| Formula | Space group | Case | Theory | Remark | Result |
|---|---|---|---|---|---|
| a-Ta2O5 surface (4.7 OH·nm⁻²) after conversion of Mo(CO)6 to Mo(CO)5* with CO evolution | - | reaction Mo(CO)5* + H2 → Mo(CO)4(H2)* + CO, surface cell area 1.27 nm², p = 10 Pa | transition-state theory on optB88-vdW//r2SCAN+rVV10 | not checked against measurements; one patch of a glass that a learned potential made; the adsorbed and transition states count from slightly different forms of the surface; the ligand could probably leave far faster unaided; the reference surface relaxed to a lower form; the saddle may be that of another motion; the slab has a lower form | lg(k/s⁻¹) for the reaction starting from the adsorbed state, 250 °C 3.2 |
| low-density amorphous InGaZnO4 (4.75 g/cm³) | - | O atom (bonded to 1 In, 1 Ga and 1 Zn; 3.06 Å from the defect) at an O vacancy holding one H (charge +1; as H on metal; the missing O was bonded to 2 In and 1 Zn; nearest metals In at 2.1 Å, Zn at 2.5 Å, In at 2.6 Å, Zn at 2.9 Å and Zn at 3.7 Å) | HSE06 on r2SCAN geometries | such values missed their lab check; a learned potential made the glass | ¹⁷O quadrupole coupling constant (C_Q) 5.82 MHz |
| gas-phase reaction between NbCl5 and SiF2 yielding the insertion product Nb(SiClF2)Cl4 | - | - | r2SCAN-D4//ωB97X-D3(BJ) | the same calculation in ωB97M-V missed its lab check on transition metals' reaction enthalpies | molar reaction enthalpy ΔrH at T = 298 K -143.8 kJ/mol |
| TiSnSb | Fddd | r2SCAN structure, axes a < b < c | DFT-PBEsol | - | G/A (ballistic) across (111) 0.379 ×10¹⁵ S/m² |
| clean monoclinic HfO2(-111) | - | ordered monolayer of the carboxylic acid C7H6O2 (R-COOH → RCOO* + H*, R = phenyl, H* on a surface anion), 4.58 molecules per square nanometre, with 2 in the computational cell | optB88-vdW on rev-vdW-DF2 geometries | not checked against measurements | energy change per molecule on reaction of the gas with the uncoated surface (negative if energy is released) -2.61 eV |
| tetragonal P42/nmc HfO2 co-doped with Nb on 6.25% of cation sites and N on 3.12% of anion sites | - | fully relaxed, single Hf30Nb2O62N2 SQS | DFT-r2SCAN | the same calculation in r2SCAN+rVV10 missed its lab check; the tetragonal cell is distorted, and is tetragonal only on average; the cell is held, and may deform if free; functionals disagree widely | εr^S (static, mean) 33.8; smallest principal value of εr^S (static) 18.8; intermediate principal value of the clamped static dielectric tensor 35.0; highest principal static relative permittivity at constant strain 47.6 |
| bare W(110) slab | - | surface W atom (bonded to H and 10 W, and to C and Si of the adsorbate; 0.1 Å above the adsorbate-free surface's top heavy atom; one of 2 alike) beside reacted SiMe3Cl (split into C3H9Si (on W) and Cl (on W)), adsorbed at a surface density of 0.88 × 10¹⁴ per cm² | r2SCAN+rVV10 | other products may be lower | bond distance R(W–H) 2.13 Å; shortest W–W bond 2.71 Å; upper end of the W–W bond-length range 3.19 Å; W–C bond length to the adsorbate 2.63 Å; W–Si bond length to the adsorbate 2.74 Å |
| bare Ru(0001) slab | - | surface Ru atom (bonded to 9 Ru, and to Cl of the adsorbate; level with the adsorbate-free surface's top heavy atom; one of 5 alike) beside the adsorbed product of the step SiH2Cl* → SiH2* + Cl* (earlier: SiH2Cl2 dissociates at its bond to Cl), adsorbed at a surface density of 0.99 × 10¹⁴ per cm² | PBEsol ΔSCF on r2SCAN+rVV10 geometries | its lab check passed, but had no case like this; two H had left the Si atom beforehand, which the equation doesn't show; the product may have lower forms | Fermi-referenced Ru 3d5/2 XPS binding energy calibrated to a single measured peak 279.76 eV; Ru 3d5/2 CLS relative to the substrate component -0.24 eV |
| aqueous cleavage of the Si-Si bond of SiH3-SiH3 (a cluster model of silicon) by water (helped by NH3) | - | 1 M etchant, 3 more waters treated explicitly, associative channel | DLPNO-CCSD(T)/CBS//B3LYP-D4 plus ωB97M-V/SMD solvation | this method missed its lab check | G_rel of the product complex (25 °C, reference: infinitely separated reactants) -43.5 kJ/mol |
| hydroxylated monoclinic ZrO2(-111), with 4.5 bridging OH per nm² | - | reaction O-[C3H9Si]* + MoO2Cl2 → O-MoO2Cl* + [C3H9Si]Cl at a full inhibitor layer of (dimethylamino)trimethylsilane (bound by SiMe3(NMe2) + H* → SiC3H9* + C2H7N; 3.0 per nm²), 1.33 nm² cell | rev-vdW-DF2//r2SCAN+rVV10 | not checked against measurements | reaction energy with the products still adsorbed, referenced to the separated reactants -0.86 eV; net reaction energy with reactants and products at infinite separation -0.77 eV |
| ZrO2:Zn (6.25 cat%) in the monoclinic P21/c phase with compensating V_O on 3.12% of sites | - | fully relaxed, single Zr30Zn2O62 SQS | HSE06 on r2SCAN+rVV10 geometries | not checked against measurements | calculated bandgap energy (counting any defect levels) 5.02 eV |
| amorphous In-Ga oxide (In:Ga = 1:1) | - | O atom (bonded to 1 In and 2 Ga; 2.90 Å from the defect) at an O vacancy (charge 0; the missing O was bonded to 2 In and 1 Ga; nearest metals Ga at 1.7 Å, In at 1.9 Å, In at 2.0 Å, Ga at 3.7 Å and In at 3.7 Å) | DFT-r2SCAN | such values missed their lab check; a learned potential made the glass; the structure isn't a minimum in HSE06 | ¹⁷O quadrupole coupling constant (C_Q) 5.73 MHz; EFG asymmetry parameter η 0.06 |
| bixbyite In2O3 | Ia-3 | Na incorporated on the In sublattice (Na_In), net charge 0, at the In lattice position having 6 O atoms 2.13 to 2.23 Å away | DFT-r2SCAN | - | average Bader charge of 2 O atoms 2.2 Å from the defect center (lower-valued of 2 types at that distance) -1.29 e; 2-atom average QTAIM charge for the higher-valued of 2 kinds of O site 2.2 Å from the defect centre -0.73 e; average net Bader charge of 2 oxygen atoms at a distance of 2.3 Å from the defect centre -1.29 e; average net Bader charge of 4 indium atoms at a distance of 3.2 Å from the defect centre 1.94 e; average net Bader charge of 2 indium atoms at a distance of 3.4 Å from the defect centre 1.88 e; average net Bader charge of 2 oxygen atoms at a distance of 3.7 Å from the defect centre -1.29 e |
| HfCl4 on amorphous Al2O3 bearing 7.2 nm⁻² F | - | not dissociated, surface concentration 0.90E14 cm-2 | r2SCAN+rVV10 | not checked against measurements; one small patch, and a learned potential made the glass; the surface is metastable, as it has a lower form; at best metastable, as a reacted form is lower in r2SCAN+rVV10 | adsorption energy (negative if bound) -1.55 eV |
| cadmium-doped ZrO2 in the polar Pca2_1 phase, Cd on 3.12% of cation sites with compensating V_O on 1.56% of O sites | - | fully relaxed, single Zr31CdO63 SQS | DFT-r2SCAN | not checked against measurements | ε∞ (mean) 5.00 |
| cubic BAs | F-43m | Zn on B's site, charge -1, no free-carrier scattering, 1e20 defects/cm³, 300 K, relaxation-time approximation | PBEsol (partly with r2SCAN force constants) + T-matrix and Boltzmann transport | the same calculation in r2SCAN missed its lab check on dopants that give free carriers | phonon frequency at 50% cumulative lattice thermal conductivity 3.8 THz; phonon MFP Λ at κ_cum/κL = 50% 220 nm |
| amorphous In-Ga oxide (In:Ga = 1:5) | - | In atom (with a share of the trapped electrons; neighbours O at 2.15, 2.15, 2.28 and 2.35 Å; nearest metal In at 2.94 Å; 2.03 Å from the defect) at an O vacancy (charge 0; the missing O was bonded to 2 In and 2 Ga; nearest metals In at 2.0 Å, In at 2.0 Å, Ga at 2.1 Å, Ga at 2.5 Å and Ga at 3.1 Å) | DFT-r2SCAN | a learned potential made the glass | Δns in the atomic sphere relative to the same atom without the defect 0.13 |
| bcc W(110) / D022 Al3Nb(112) junction | - | stack given from the bottom up, 12/3 in-plane cell matching, maximum strain 1%, parallel close-packed rows | PBEsol + SOC + Landauer transport | the same calculation in r2SCAN missed its lab check on sharp joins of pure metals; an idealized interface; sensitive to the cell, as the crystal has few channels | area-normalized resistance 10.5 fΩ m²; mean electron reflectance for upward incidence from the lower W 91.9 %; mean electron reflection probability, upper Al3Nb side 38.7 %; area-normalized Landauer conductance 0.06241 ×10¹⁵ S/m² |
| 4H-CSi | - | H–C defect pair (H_i–C_Si), 4H polytype, charge 0, spin 1/2, on the hexagonal site of Si, about Cs symmetry, nucleus: C with 1 H at 1.09 Å and 3 Si at 1.85 Å, 2.74 Å from the atom with the most spin | PBEsol on HSE06 geometries | - | isotropic HFCC for ¹³C 42.8 MHz; dipolar ¹³C hyperfine coupling constant T (A∥ = a_iso + 2T) 4.85 MHz; spin density integrated over the atom's Voronoi cell 0.041 electrons |
| beta-N4Si3 | - | Ge incorporated on the N sublattice (Ge_N), nitrogen site having 3 silicon neighbours, mean distance 1.73 Å, excess of spin-up over spin-down worth 0 μB at charge +3 and 1 μB at charge +2, charge +3 relaxed to a metastable form | HISS | a lower electronic state was found; one charge is never the lowest (negative U); such values missed their lab check | ΔE_rel at q = +3, initial geometry q = +2 1.42 eV; ΔE_rel at q = +2, initial geometry q = +3 1.95 eV |
| 2-atom Mo nucleus on a substrate-free MoS2 monolayer with one S vacancy for every 16 top S sites | - | most stable configuration found, no reaction with the surface | r2SCAN+rVV10 | this method missed its lab check; each separated part has a vacancy of its own; rests on an intact structure that is metastable against reacting with the surface; the flat form isn't level | energy released per atom when isolated adatoms aggregate into the cluster (positive if exothermic) -0.05 eV; ΔE for detaching one adatom to infinite separation on the surface -0.10 eV |
| AlN | - | native N interstitial (N_i), charge -2, spin 1/2, about Cs symmetry, nucleus: Al with 4 N at 1.75 to 1.92 Å, 1.75 Å from the atom with the most spin | r2SCAN on HSE06 geometries | this charge is never the stable one; the isotropic part lacks core polarization | ²⁷Al isotropic hyperfine coupling constant -17.6 MHz; axial hyperfine coupling constant b of ²⁷Al with A∥ = a + 2b 2.42 MHz |
| Rh_2 on low-temperature (α) cristobalite SiO2(101), 4.9 F·nm⁻² | - | most stable configuration found, no reaction with the surface | rev-vdW-DF2 | the same calculation in r2SCAN+rVV10 missed its lab check; an atom lies within the surface; rests on an intact structure that is metastable against reacting with the surface; the flat form isn't level | energy released per atom when isolated adatoms aggregate into the cluster (positive if exothermic) 0.89 eV; ΔE for detaching one adatom to infinite separation on the surface 1.78 eV |
| reaction Ti(N(CH3)2)3Cp(g) + 2 SiH2Cl2(g) → TiSi2(s) + CpH(g) + 3 CH3NCH2(g) + H2(g) + 4 HCl(g) | - | - | ωB97M-V with measured sublimation enthalpies and rev-vdW-DF2's formation energy of the solid | this method missed its lab check | ΔH_rxn(298 K) 6.02 eV |
| aqueous In-Sb scission with OH⁻ as the etching species (In(OH)2(H2O)-SbH2 cluster for InSb) | - | hydrolytic pathway, 1 M etchant, 3 added explicit waters | r2SCAN-D4/SMD//B3LYP-D4 | this method missed its lab check; no saddle was found, so a constrained structure stands in for it; includes the metal's uptake of water; the metal may hold too few waters | free energy ΔG at 25 °C of the first activated complex, in which In-O forms as In-Sb breaks, taking the separated reactants as zero 63.8 kJ/mol |
| Si(100)-(2×1) with coadsorbed OH and H (one pair per dimer, all OH along one edge of the dimer row) | - | band of the Si-O stretch of O bonded to Hf and Si (mixed with the Hf-O stretch of O bonded to Hf and Si; one mode per cell) at the reacting site after the step O-H* + Hf(NEtMe)4 → O-Hf(NEtMe)3* + HNEtMe, supercell cross-section 1.2 nm² | r2SCAN+rVV10 | the product may have lower forms | harmonic vibrational frequency 965 cm⁻¹; harmonic band position after H → D exchange 967 cm⁻¹ |
| H⁺ fragment ion production via e⁻ + C2H5Cl → CH3CHCl + H⁺ + 2e⁻ in the gas phase | - | parent molecule: chloroethane | B2GP-PLYP-D3(BJ)//ωB97X-D3(BJ) | this method's mean absolute error is over its lab check's limit | minimum energy thermochemically required for the reaction at 0 K 17.60 eV |
| Zn(C2H5)2* → Zn(C2H5)* + C2H5* on Mo(110) precovered with 14.3 Zn atoms/nm² | - | cell cross-section 1.12 nm^2 | harmonic transition-state theory on r2SCAN+rVV10//rev-vdW-DF2 | the same calculation in rev-vdW-DF2 missed its lab check on clean surfaces' barriers; may be too fast, as any rise to the separated fragments isn't counted | log10 of the forward rate constant in s⁻¹ at 200 °C 10.6; log10 of the forward rate constant in s⁻¹ at 300 °C 10.8; log10 of the forward rate constant in s⁻¹ at 400 °C 11.0; log10 of the reaction probability per incident gas molecule at 300 °C 0.0 |
| non-polar orthorhombic (Pbcn) HfO2 with Al on 12.5% of the cation sites and compensating vacancies on 3.12% of the O sites, with the dopants filling adjacent cation planes in turn, normal to the polar phase's b axis | - | relaxed lattice, Hf28Al4O62 simulation cell | r2SCAN+rVV10 | - | average Bader charge of Al 2.59 e; average Bader charge of Hf 2.73 e; average Bader charge of O -1.40 e |
| gas-phase dissociative ionization e⁻ + PhCF3 → C7H5F2 (SMILES F[C](F)c1ccccc1) + F⁺ + 2 e⁻ | - | parent molecule: trifluoromethylbenzene | B2GP-PLYP-D3(BJ)//ωB97X-D3(BJ) | this method's mean absolute error is over its lab check's limit; spin-contaminated | minimum energy thermochemically required for the reaction at 0 K 22.52 eV |
| transition state of the gas-phase reaction MoH2Cp2 + Si(OH)4 → MoH2(OSi(OH)3)Cp + CpH | - | singlet path; second reactant: a molecular model of a silanol, in a model with no Si-H; surface modeled: silica | ωB97X-D3(BJ) | - | length of the breaking Mo–C bond 2.17 Å; order of the breaking molybdenum-carbon bond from Mayer analysis 1.98; length of the breaking H–O bond 1.24 Å; order of the breaking hydrogen-oxygen bond from Mayer analysis 0.36; length of the developing molybdenum–oxygen bond 2.13 Å; Mayer bond index for the forming Mo-O bond 0.41 |
| one palladium atom on an unsupported 1H-MoSe2 monolayer with two neighbouring columns of selenium removed | - | - | r2SCAN+rVV10 | this method missed its lab check | adsorption energy at the most stable site, relative to the isolated atom (positive = bound) 4.14 eV; ETS (through-sheet penetration, free atom = 0) -3.89 eV; E_f at the lowest-energy site (μ_Pd = bulk Pd) 0.29 eV; relative energy of the pass-through transition state (zero: Pd atom in its bulk) 0.55 eV; energy of the lowest-energy site referenced to the adatom on the pristine sheet -1.66 eV; energy relative to an adatom on the pristine sheet at the transition state for passing through -1.40 eV |